Simulation summary

gas-phase reaction TiH(OMe)3 → Ti(OMe)3 + H
functional: a collision-limit estimate on ωB97M(2)//PBE0-D3(BJ)
remark: not checked against measurements
log10 of an upper bound on the high-pressure rate constant in s⁻¹ (200 °C): -9.3
log10 of an upper bound on the high-pressure rate constant in s⁻¹ (300 °C): -4.5
log10 of an upper bound on the high-pressure rate constant in s⁻¹ (400 °C): -1.1

substitutional I at the Sc site 4.9 Å below the Al/Sc-terminated Al₃Sc(111) surface
functional: rev-vdW-DF2
height of I above the clean surface's top atoms: -4.33 Å
displacement of I from the lattice site: 0.79 Å
distance from I to the nearest Al: 2.69 Å
distance from I to the nearest Sc: 3.18 Å
Bader charge of I: -1.30 e
largest displacement of a host atom: 0.47 Å

diamond cubic elemental silicon, indium–vacancy pair, in its lowest form at each charge
functional: DFT-HSE06
transition level above valence band (+1/0): 0.39 eV
pressure coefficient of the transition level's height above the valence band (+1/0): -3 meV/GPa
pressure coefficient of the transition level's depth below the conduction band (+1/0): -15 meV/GPa

amorphous silicon nitride with 20 at.% incorporated H (SiN:H, simulated as Si₄₄N₆₂H₂₆), one NH3 molecule, at one cell's lowest site, centred 2.23 Å from the nearest atom of the undisturbed glass, closest contact N to H 2.13 Å
functional: rev-vdW-DF2 on r²SCAN+rVV10 geometries
remark: not checked against measurements; the glass is a bond-switching model; for the intact gas, which may also react with the glass
solution energy (from the free gas, negative if bound): -0.81 eV

the reaction HCN* → CN* + H* on Al/Co-terminated CoAl(110)
functional: harmonic transition-state theory on optB88-vdW//rev-vdW-DF2
remark: the same calculation in rev-vdW-DF2 missed its lab check on barriers
log10 of the forward rate constant in s⁻¹ (200 °C): 4.2
log10 of the forward rate constant in s⁻¹ (300 °C): 5.9
log10 of the forward rate constant in s⁻¹ (400 °C): 7.1
log10 of the backward rate constant in s⁻¹ (300 °C, per site at unit coverages): 4.1
log10 of the reaction probability per collision from the gas (300 °C): 0.0

near-interfacial oxygen vacancy in the SiO₂/Si(001) system, 0.2 Å into the Si from interface 2, at a site bonded to 2 Si, Fermi level at the VBM of Si, against O2 molecules
functional: DFT-HSE06
remark: one site in one model; not checked against measurements
formation energy (charge +2): 6.10 eV
formation energy (charge +1): 5.95 eV
formation energy (charge 0): 4.83 eV

Ir(111)-(2×2)-O (θ = 1/4, fcc sites), C atom (bonded to H and 2 C; C-C 1.38 to 1.48 Å) of intact adsorbed MgCp2, coverage 0.98 per nm²
functional: PBEsol ΔSCF on r²SCAN+rVV10 geometries
remark: not checked against measurements; partly dissociated, with a bond stretched by over 18%
core-level C 1s binding-energy shift (relative to C bonded to H, 2 C and Mg in gaseous MgCp2, after adding the adsorbate-free surface's work function): -0.53 eV

otherwise H-passivated 4H-SiC(0001) surface with bilayer-high steps, reaction SiHCl(g) → SiHCl* (addition to dangling bonds; one Si atom bonds to the bare site) at a bare C atom at a step's edge, a neighbouring C bears H, 2.62 nm² cell
functional: r²SCAN+rVV10
remark: not checked against measurements
reaction energy (from the separated reactants to the product): -2.53 eV

bare molybdenum(110), Mo(CO)6 adsorbed on a full inhibitor layer of hexanethiol (bound by HexSH → C6H13* + S* + ½ H2; 2.6 per nm²), 1.54 nm² cell, gas at 10 Pa
functional: transition-state theory on r²SCAN+rVV10
remark: not checked against measurements; with estimated vibrations
log10 of the equilibrium fractional coverage by the intact molecule, ignoring reactions (250 °C): -7.4

the reaction SiH2Br* → SiH2* + Br* on Si-terminated ZrSi2(021) (axes c < a < b)
functional: optB88-vdW//rev-vdW-DF2
remark: the same calculation in rev-vdW-DF2 missed its lab check
activation barrier from the adsorbed reactant: 0.47 eV

N-doped 3C-SiC (F-43m) with 3.7% of the C sites substituted (1.8×10²¹ cm⁻³), periodic array of neutral dopants, at the undoped r2SCAN lattice, no spin-orbit coupling
functional: DFT-r2SCAN
remark: not checked against measurements
Fermi level above the conduction band edge (undoped host with as many electrons in rigid bands): 0.711 eV
density of states at the Fermi level (undoped host with as many electrons in rigid bands): 4.3e+21 per eV per cm³

InGaZnO₄ (amorphous), Zn atom (bonded to 6 O; 3.18 Å from the defect) at interstitial H (charge -1; as H on metal; nearest metals Ga at 1.7 Å, Zn at 1.7 Å, Zn at 2.8 Å, Ga at 3.1 Å and Zn at 3.2 Å)
functional: DFT-r2SCAN
remark: not checked against measurements; a learned potential made the glass; usually not the lowest form at this charge; without the cell's charged background, about 0.2 eV higher per unit of positive charge; with the core hole its sign may differ
initial-state Zn 1s binding-energy shift (relative to its element's mean in the defect-free film): -0.19 eV
initial-state Zn 1s binding-energy shift (relative to the same atom without the defect): 0.01 eV

copper (111) surface, bare before adsorption, with 1.5 × 10¹⁴ Br atoms/cm² adsorbed, reaction Br(g) → Br(surface), 0.66 nm² cell
functional: r²SCAN+rVV10
remark: this method missed its lab check
mean reaction energy (from zero up to this coverage): -3.34 eV

fluorine-terminated m-ZrO₂(-111) with a F surface density of 18.0 nm⁻², reaction Zr(OCH3)3* + F* → Zr vacancy + ZrF(OCH3)3(g) at a top Zr atom (originally bonded to already come out onto the surface, 6.4 Å from its site, and has 6 F), in a rebuilt form of the surface, 1.33 nm² cell
functional: RPBE//r²SCAN+rVV10
remark: not checked against measurements; includes a rearrangement of the surface; the surface has many rebuilt forms, and lower ones may exist; the surface is metastable, as it has a lower form
desorption energy of the etch product: -1.18 eV

amorphous SiO₂ with 4.1 Si-CH₃ groups/nm², Hf atom (bonded to 4 O, and to O of the surface) of intact adsorbed Hf(OMe)4, coverage 0.69 per nm²
functional: PBEsol ΔSCF on r²SCAN+rVV10 geometries
remark: not checked against measurements; one small patch, and a learned potential made the glass; less sure for a transition metal in a compound
core-level Hf 4f7/2 binding-energy shift (relative to Hf bonded to 4 O in gaseous Hf(OMe)4): -0.13 eV

V_W in free-standing monolayer 2H-WS₂
functional: r²SCAN+rVV10
remark: such values missed their lab check
transition level above valence band (-1/-2): 2.12 eV
transition level below conduction band (-1/-2): -0.15 eV
transition level relative to the vacuum level (-1/-2): -3.83 eV

SiCl4 adsorbed on diamond(100)-(2×1), with one H on each dimer atom, coverage 0.99 per nm², intact
functional: RPA+rSE@PBEsol//r²SCAN+rVV10
remark: not checked against measurements
adsorption energy (negative if bound): -0.33 eV

O-site N dopant in amorphous InGaZnO (In/Ga/Zn = 2/2/1), at an O site originally bonded to Ga at 1.83 Å, Zn at 1.99 Å, In at 2.18 Å
functional: DFT-r2SCAN
remark: a learned potential made the glass; not checked against measurements, and a related check on crystals missed; the RPA puts such levels lower in energy; one site in one model
transition level below conduction band (+1/-1): 0.62 eV

Mg atom inserted into amorphous Ta₃₆Si₁₄N₅₀, relaxed from the largest voids, mean over sites
functional: DFT-r2SCAN
remark: this method missed its lab check; a learned potential made the glass; some hops end in hardly any well; the glass settled further at some sites; single hops understate the barrier to diffusion
barrier of the easiest single hop: 2.31 eV
solution energy at the easiest hop's saddle (against bulk Mg): 1.48 eV

elementary step SiBrCl₂* + * → SiCl₂* + Br* on tetragonal WSi₂(112) with Si termination
functional: optB88-vdW//rev-vdW-DF2
remark: the same calculation in rev-vdW-DF2 missed its lab check; the saddle is mainly another motion than the bond's breaking
activation barrier from the adsorbed reactant: 0.28 eV

YAG (Y3Al5O12) (Ia-3d), B on Al's site, on the 24d site with 4 O neighbours at a mean 1.77 Å
functional: DFT-r2SCAN
distance from the B atom to its nearest neighbour, O (charge +1): 1.49 Å
displacement of the B atom from the lattice site (charge +1): 0.16 Å

hydrogen-free silicon oxycarbide glass with 9 atomic percent carbon (simulated as Si₄₂C₁₀O₆₄), one NH3 molecule, at one cell's bottleneck, in a ring of 9 Si and 9 O atoms, centred 2.38 Å from the nearest atom of the undisturbed glass, closest contact H to O 2.22 Å
functional: transition-state theory on r²SCAN+rVV10
remark: not checked against measurements; the glass is a bond-switching model; for the intact gas, which may also react with the glass; uncertain by an order of magnitude or more; a real film may be far more permeable
log10 of the permeability in mol/(m s Pa) (that cell's, dilute gas, 200 °C): -18.7
log10 of the permeability in mol/(m s Pa) (that cell's, dilute gas, 400 °C): -17.6
log10 of the permeability in mol/(m s Pa) (that cell's, dilute gas, 900 °C): -16.3

extra Tl atom in organosilicate glass (SiCOH) whose bridges are one-quarter CH₂, charge +3, Fermi level at mid-gap, mean over cells' lowest sites
functional: PBEsol on r²SCAN geometries
remark: not checked against measurements; the glass is a bond-switching model
solution energy (against bulk Tl): 6.26 eV
solution energy (against a free Tl atom): 3.88 eV

one H sitting in an O vacancy of amorphous Ga-Zn oxide having Ga:Zn = 1:5, charge 0, with H bonded to Ga at 1.60 Å, Zn at 2.14 Å, Zn at 2.25 Å, and 2.59 Å from the nearest O
functional: DFT-r2SCAN
remark: a learned potential made the glass
Bader charge of H: -0.44 e